Simulation summary

At the r²SCAN-D4/SMD//B3LYP-D4 with no outer waters and a literature proton hydration energy level, the aqueous half-reaction [Cu(CH4N2S)(H2O)5]²⁺ + e⁻ ⇌ [Cu(CH4N2S)(H2O)3]⁺ + 2 H2O (ligand, in any protonation state: thiourea) (remark: the same calculation in ωB97M-V/SMD missed its lab check; the method's mean absolute error on like measurements is 0.26 V; a structure keeps a stray imaginary mode) shows an E° vs SHE of 0.64 V.

According to r²SCAN+rVV10, MoF6 adsorbed on Cu₂O(100) with a bridging OH density of 5.6 nm⁻², as a model of the native oxide on Cu (cell footprint 1.43 nm²) (remark: not checked against measurements; a structure isn't fully relaxed; an electron probably moves on adsorption; the adsorbed molecule is an ion) has an energy of molecular adsorption, with negative values meaning bound of -1.92 eV.

At the CCSD(T)//ωB97X-D3(BJ) level, gaseous AsH2(OiPr) (name: isopropoxyarsine) (remark: not checked against measurements; the ion is at best metastable) shows an adiabatic ionization energy (AIE) of 8.94 eV, an AEA of -0.33 eV and a vertical electron detachment energy of the anion of 0.94 eV.

According to a collision-limit estimate on ωB97M(2)//PBE0-D3(BJ), the gas-phase reaction SbMe2(NCO) → SbMe2 + NCO (remark: not checked against measurements) has a log10(k∞,max/s⁻¹) at 200 °C of -20.4, a log10(k∞,max/s⁻¹) at 300 °C of -13.7 and a log10(k∞,max/s⁻¹) at 400 °C of -8.9.